Within PBEsol, the band of the Ir-C stretch of CH3 bonded to Ir (one mode per cell) at the reacting site after the step GaMe3 → GaMe2* + Me* on adsorbate-free Ir(111) (cell covering 1.0 square nanometres) (remark: such values missed their lab check in r2SCAN+rVV10; the product may have lower forms) is found to have a harm. freq. of 507 cm⁻¹.
Within r2SCAN+rVV10, a gain peak (mostly the C-C stretch of CH bonded to two C and Ru) in the infrared difference spectrum (after less before, reacting groups only, field normal to the surface, 20 cm-1 line width) of the step N-H* + RuCp2 → N-Ru(C5H5)* + CpH on β-Si₃N₄(0001) surface terminated with 6.0 NH₂ and 6.0 NH per nm² (cell covering 1.5 square nanometres) (remark: such values missed their lab check in r2SCAN+rVV10; the product may have lower forms) is found to have a harm. freq. of 1117 cm⁻¹.
Within RPBE, the Sb_Ge-C_Ge associate in Ge (at the measured lattice, charge +1, C3v symmetry, local vibrational mode: the 2nd highest of 2) is found to have an ω_harm (64-site cell, 1 k-point) of 473 cm⁻¹.
Within PBEsol, P on Se's site next to a vacancy of Se in 2H-WSe2 (space group P63/mmc) (2H polytype, at the measured lattice, charge -1, C1 symmetry, local vibrational mode: the 2nd highest of 3) is found to have a harm. freq. of 338 cm⁻¹.
The band of the Hf-O stretch of OH bonded to Hf (the highest in wavenumber of 3 such; one mode per cell) at the reacting site after the step O-HfCl(OH)2* + H2O → O-Hf(OH)3* + HCl (earlier: HfCl4 binds at O-H and loses Cl as HCl, then H2O replaces the grafted group's Cl with OH, releasing HCl (twice)) on α-cristobalite SiO2(101) with 4.9 single silanols per nm² (1.6 nm² cell) was studied in PBEsol (remark: such values missed their lab check in r2SCAN+rVV10; the product may have lower forms; less sure, as it couples to atoms that were held), where its harm. freq. equals 694 cm⁻¹.
The band of the bend of OH bonded to two Hf (mixed with the Hf-O stretch of OH bonded to two Hf; the 3rd highest in wavenumber of 3 such; one mode per cell) at the reacting site after the step O-H* + O-MoO2Cl* → (O)2MoO2* + HCl (earlier: MoO2Cl2 binds at O-H and loses Cl as HCl) on hydroxylated m-HfO₂(001) surface at a bridging OH coverage of 7.6 nm⁻² (cell covering 1.1 square nanometres) was studied in rev-vdW-DF2 (remark: such values missed their lab check in r2SCAN+rVV10; the product may have lower forms; less sure, as it couples to atoms that were held), where its harm. freq. equals 488 cm⁻¹.
The band of the Si-O stretch of OH bonded to Si (the higher in wavenumber of 2 such; one mode per cell) on (0001) face of 4H-SiC with each surface silicon capped by a single OH group (cell covering 1.0 square nanometres) was studied in PBEsol (remark: an idealized termination), where its harm. freq. equals 919 cm⁻¹.
The band of the torsion of CH3 bonded to C (mixed with the rock of CH3 bonded to C; one mode per cell) at the reacting site after the step Ru(dmbd)(CO)3 → Ru(dmbd)(CO)2* + CO* (dmbd = 2,3-dimethylbutadiene) on adsorbate-free Al(111) (cell covering 1.1 square nanometres) was studied in rev-vdW-DF2 (remark: such values missed their lab check in r2SCAN+rVV10; the product may have lower forms), where its harm. freq. equals 318 cm⁻¹.
Within r2SCAN+rVV10, the band of the wag of NH2 bonded to N and Rh (mixed with the bend of NH bonded to N and two Rh; one mode per cell) at the reacting site after the step N2H4 → NHNH2* + H* (N2H4 dissociates at a bond to H) on adsorbate-free Rh(111) (cell covering 1.0 square nanometres) (remark: such values missed their lab check in r2SCAN+rVV10; the product may have lower forms) is found to have a harm. freq. of 1048 cm⁻¹ and a harmonic wavenumber ν̃ of the deuterated analogue (D instead of H) of 768 cm⁻¹.
Within rev-vdW-DF2, the band of the antisymmetric N-C stretch of CH3 bonded to N (mixed with the rock of CH3 bonded to N; the lower in wavenumber of 2 such; one mode per cell) at the reacting site after the step Hf(NMe2)4 → Hf(NMe2)3* + NMe2* on adsorbate-free Ru(0001) (cell covering 1.0 square nanometres) (remark: such values missed their lab check in r2SCAN+rVV10; the product may have lower forms) is found to have a harm. freq. of 1008 cm⁻¹.
A gain peak (mostly the bend of OH bonded to Al, Ga and In) in the infrared difference spectrum (after less before, reacting groups only, field normal to the surface, 20 cm-1 line width) of the step O-H* + O-AlMe2* → (O)2AlMe* + CH4 (earlier: AlMe3 monomer binds at O-H and loses Me as CH4) on amorphous InGaZnO₄ with 6.9 OH/nm² (cell covering 1.2 square nanometres) was studied in r2SCAN+rVV10 (remark: such values missed their lab check in r2SCAN+rVV10; one small patch, and a learned potential made the glass; noisy force constants; the product may have lower forms), where its harm. freq. equals 1161 cm⁻¹.
Si on Hf's site next to Ta on Hf's site in HfZrO4 (space group Pc) (polar orthorhombic phase, Hf and Zr in alternate (001) planes, charge +1, C1 symmetry, local vibrational mode: the highest of 3, mainly a stretch of O-Si) was studied in r2SCAN (remark: its lab check passed, but had no case like this), where its harm. freq. equals 885 cm⁻¹, its ω_harm (defect ²⁸Si → ³⁰Si) equals 875 cm⁻¹ and its harmonic vibrational frequency with ¹⁸O substituted for ¹⁶O at an O site 1.64 Å from the defect Si atom equals 854 cm⁻¹.
Within PBEsol, the band of the antisymmetric Si-C stretch of CH3 bonded to Si (mixed with the rock of CH3 bonded to Si; 2 modes per cell) at the reacting site after the step Si-H* + SiMe3(NMe2) → Si-SiMe3* + HNMe2 on H–Si(111) (one Si–H bond per surface Si) (cell covering 1.2 square nanometres) (remark: the product may have lower forms) is found to have an intensity-weighted mean harmonic frequency of 669 cm⁻¹.
The band of the symmetric Si-Cl stretch of Cl bonded to Si (mixed with the motion of the slab's own bonds; skeletal bend at Al bonded to six O; one mode per cell) at the reacting site after the step O-H* + Si(nPr)Cl3 → O-Si(nPr)Cl2* + HCl on hydroxylated α-Al2O3(0001), with 15.3 bridging OH per nm² (1.4 nm² cell) was studied in rev-vdW-DF2 (remark: such values missed their lab check in r2SCAN+rVV10; the product may have lower forms; less sure, as it couples to atoms that were held), where its harm. freq. equals 421 cm⁻¹.
The Oᵢ-Ge_Zr associate in monoclinic ZrO₂ (charge +1, C1 symmetry, local vibrational mode: the only one, mainly a stretch of O-O) was studied in r2SCAN (remark: its lab check passed, but had no case like this), where its harm. freq. equals 1097 cm⁻¹, its harmonic vibrational frequency with ¹⁸O substituted for ¹⁶O at the defect O atom equals 1066 cm⁻¹ and its harmonic LVM frequency (¹⁸O instead of ¹⁶O on one atom 1.34 Å away from the defect oxygen) equals 1068 cm⁻¹.
Within HSE06 at r2SCAN's lattice, the Hᵢ-Zr_Sc associate in cubic Sc₂O₃ (space group No. 206) (charge 0, C1 symmetry, local vibrational mode: the highest of 3) is found to have an ω_harm (80-site cell, 1 k-point) of 1462 cm⁻¹.